[HSE06] InO3Sc (R-3): theoretical smallest direct gap = 4.614 eV